{"compound": "Hf15NbGe16", "space_group": "Cm", "method": "a learned potential, quasi-harmonic to first order, on a structure that the potential relaxed and DFT didn't", "orientationally averaged coefficient of linear thermal expansion α at 300 K from a machine-learned interatomic potential [×10⁻⁶ K⁻¹]": 9.0, "average coefficient of linear thermal expansion between 300 and 1000 K from a machine-learned interatomic potential [×10⁻⁶ K⁻¹]": 9.3, "MLIP-predicted mode-averaged Gruneisen parameter at T = 300 K": 1.74, "thermal pressure coefficient at 300 K from a machine-learning potential [MPa/K]": 3.78}
{"compound": "MgSc6C2O6", "space_group": "Fm-3m", "method": "a learned potential, quasi-harmonic to first order, on a structure that the potential relaxed and DFT didn't", "orientationally averaged coefficient of linear thermal expansion α at 300 K from a machine-learned interatomic potential [×10⁻⁶ K⁻¹]": 9.1, "average coefficient of linear thermal expansion between 300 and 1000 K from a machine-learned interatomic potential [×10⁻⁶ K⁻¹]": 10.6, "MLIP-predicted mode-averaged Gruneisen parameter at T = 300 K": 1.77, "thermal pressure coefficient at 300 K from a machine-learning potential [MPa/K]": 4.76, "αa(300 K) from a machine-learned interatomic potential [×10⁻⁶ K⁻¹]": 9.1, "αb (300 K, MLIP) [×10⁻⁶ K⁻¹]": 9.1}